Simulation summary

At the r2SCAN level, S substituting for O in Sr3GeO [Pnma] (1 in 8) shows a substitution energy of 2.23 eV. At the PET-OMat-S (machine-learned potential) level, a Br substitutional on Te (site 3 of 6) in ordered Cd$_{0.25}$Zn$_{0.75}$S$_{0.25}$Te$_{0.75}$ [Pm, no. 6] (1 in 12) shows a substitution energy of -0.06 eV. At the r2SCAN+rVV10 level, a Ta substitutional on Hf in hafnium telluride (HfTe$_{5}$) [Cmcm, no. 63] (1 in 6) (remark: doubtful) shows a substitution energy of 1.96 eV. According to PBEsol, an Al substitutional on Li in MgLi$_{3}$ intermetallic [Pm$\bar{3}$m, no. 221] (1 in 24) (remark: doubtful) has a substitution energy of -0.27 eV. According to PBEsol, a C substitutional on N in iron rhodium cobalt nitride (FeRhCo$_{2}$N) [P2/m, no. 10] (1 in 6) has a substitution energy of 0.96 eV. At the SOGGA level, a Hf substitutional on Ba in barium lanthanum tantalum oxide (Ba$_{2}$LaTaO$_{6}$) [R$\bar{3}$, no. 148] (1 in 8) shows a substitution energy of 3.11 eV. According to N12, an As substitutional on Ge in lanthanum rhodium germanide (La$_{2}$Rh$_{3}$Ge) [R$\bar{3}$m, no. 166] (1 in 4) (remark: doubtful: it includes the strain energy of another functional's geometry) has a substitution energy of -0.06 eV. According to PBEsol, a Ti substitutional on Lu in lutetium tin oxide (Lu$_{2}$Sn$_{2}$O$_{7}$) [Fd$\bar{3}$m, no. 227] (1 in 8) has a substitution energy of 3.31 eV. At the r2SCAN+SOC level, an Al substitutional on Sn in Pd$_{6}$SnBi$_{2}$ intermetallic [Cm, no. 8] (1 in 4) (remark: doubtful: it includes the strain energy of another functional's geometry) shows a substitution energy of -0.51 eV. According to r2SCAN, a Co substitutional on In in silver indium selenide (AgInSe$_{2}$) [R$\bar{3}$m, no. 166] (1 in 7) has a substitution energy of 1.32 eV. At the SevenNet-l3i5 (machine-learned potential) level, a Ca substitutional on Sr in strontium copper oxide (SrCuO$_{2}$) [Cmcm, no. 63] (1 in 8) shows a substitution energy of -0.03 eV. According to r2SCAN, a Hg substitutional on Cu in BaCu$_{2}$GeSe$_{4}$ [P3$_{1}$21, no. 152] (1 in 6) has a substitution energy of 0.95 eV. According to SG4, a Ge substitutional on Sn (site 2 of 3) in AuCu$_{2}$Sn$_{3}$ intermetallic [P$\bar{3}$m1, no. 164] (1 in 18) (remark: doubtful: it includes the strain energy of another functional's geometry) has a substitution energy of 0.43 eV. According to PBEsol, a Sb substitutional on Co in platinum cobalt oxide (PtCoO$_{2}$) [R$\bar{3}$m, no. 166] (1 in 7) has a substitution energy of 2.53 eV. At the MS-B86bl level, a P substitutional on Si in GeSiC$_{3}$ [R$\bar{3}$m, no. 166] (1 in 8) (remark: doubtful: it includes the strain energy of another functional's geometry) shows a substitution energy of 1.36 eV. According to r2SCAN, a Ga substitutional on Sn (next to 1 Ge and 3 Sn) in tin germanide (Sn$_{5}$Ge$_{7}$) [P3, no. 143] (1 in 15) has a substitution energy of -0.16 eV. According to PBEsol, Se substituting for As in Sc2AsSb [P4/mmm] (1 in 8) has a substitution energy of -1.03 eV. At the LDA level, a Se substitutional on As in BaGe$_{2}$As$_{2}$ [P4$_{2}$mc, no. 105] (1 in 16) (remark: doubtful: it includes the strain energy of another functional's geometry) shows a substitution energy of -0.47 eV. According to PBEsol, Sn substituting for Ga in perovskite YGaO3 [Pnma] (1 in 8) has a substitution energy of 3.08 eV. At the BEEF-vdW level, Mo substituting for Zr in Hf3ZrN2 [P-3m1] (1 in 6) shows a substitution energy of 1.32 eV. At the PBEsol level, a Mn substitutional on Fe (next to 3 Fe and 5 Si) in iron silicide (Fe$_{11}$Si$_{5}$) [Pm$\bar{3}$m, no. 221] (1 in 22) shows a substitution energy of 0.11 eV. At the r2SCAN level, C substituting for Ge (site 3 of 5) in SnGe5Si8 [Imm2] (1 in 10) (remark: doubtful) shows a substitution energy of 1.80 eV. According to HSE06, In substituting for Zn (3-fold site) in MgZn2WO6 [R3] (1 in 8) (remark: doubtful: it includes the strain energy of another functional's geometry) has a substitution energy of 1.44 eV. According to PBEsol, S substituting for Te in Cu3NbSe3Te [R3m] (1 in 4) has a substitution energy of -0.72 eV. At the LDA level, a Ga substitutional on As in titanium arsenide (Ti$_{2}$As) [Pnma, no. 62] (1 in 8) (remark: doubtful: it includes the strain energy of another functional's geometry) shows a substitution energy of 1.87 eV. According to HSE06, a Bi substitutional on Mg in hexagonal MgB$_{2}$ (1 in 8) has a substitution energy of 3.56 eV. At the PET-OMAD-S (machine-learned potential) level, a Se substitutional on Bi in iridium silver bismuth oxide (IrAgBi$_{2}$O$_{8}$) [P2/m, no. 10] (1 in 4) shows a substitution energy of 1.63 eV. At the PBEsol level, Sb substituting for Te (next to 2 Cd and 2 Zn) in Cd2Zn2SeTe3 [P-4m2] (1 in 12) shows a substitution energy of 1.39 eV. At the r2SCAN+D3(BJ) level, an As substitutional on S in ordered ZrS$_{0.4}$Se$_{1.6}$ [P$\bar{1}$, no. 2] (1 in 4) shows a substitution energy of 2.68 eV. At the HSE06 level, a Nb substitutional on Zr in ZrCrNi$_{4}$ intermetallic [F$\bar{4}$3m, no. 216] (1 in 4) (remark: not the ground state; doubtful) shows a substitution energy of 0.97 eV. At the SevenNet-l3i5+D3(BJ) (machine-learned potential) level, Re substituting for Ta (site 2 of 2) in Ta3N5 [Cmcm] (1 in 18) shows a substitution energy of 3.90 eV. At the vdW-DF-cx level, substitutional Pt in face-centered cubic Pd (1 in 27) (remark: doubtful: it includes the strain energy of another functional's geometry) shows a substitution energy of -0.09 eV.